DFT results

When orthorhombic In₃SbTe₂ (IST) (Immm) (lattice fixed to that of Sc₃SbTe₂) is calculated with DFT-PBEsol, the electronic density of states near the Fermi level (within about 0.2 eV) is 0.258 states/eV per atom.
When cubic Hf-Au-Al compound HfAuAl (F4̄3m) (-0.5% isotropic strain within the (001) plane) is calculated with HLE17, the calculated smallest valence-to-conduction band gap at the same k-point is 0.411 eV.
When triclinic GaIn₅As₃PSb₂ (P1) (+2.4% isotropic strain within the (010) plane) is calculated with PET-MAD-S 1.6 (machine-learned potential), the energy relative to the unstrained structure is 7.497 meV per atom and the average in-plane stress (tensile positive) is 1.677 GPa.
We ran DFT-PBEsol on orthorhombic Zn₃CaSeTeS₂ (Pmm2) (remark: doubtful) and found that its static relative permittivity is 9.6.
We ran PET-OMat-S (machine-learned potential) on orthorhombic Ba-Sr-Pd-Ag compound BaSrPdAg (Amm2) (-2% isotropic strain within the (001) plane) and found that its frequency of the lowest Γ-point optical mode (negative values denote imaginary frequencies) is 62.36 cm⁻¹.
When tetragonal B₂NP (I4̄2d) is calculated with EV93, the directionally averaged hole effective mass (harmonic mean) is 0.843 mₑ.
We ran DFT-PBEsol on orthorhombic hafnium titanium silicide (HfTiSi) (Ima2) and found that its electronic density of states near the Fermi level (within about 0.2 eV) is 0.479 states/eV per atom, its G_Hill is 102.1 GPa, its Young's modulus (Voigt–Reuss–Hill average) is 248.7 GPa, its direction-averaged Drude plasma frequency is 3.179 eV, its directionally averaged resistivity–mean free path product is 18.87 10⁻¹⁶ Ω m² and its structural energy difference relative to the P6̄2m form is 73.25 meV per atom.
When rhombohedral magnesium cadmium sulfide (Mg₂Cd₅S₇) (R3m) is calculated with DFT-HSE06, the calculated bandgap is 2.49 eV.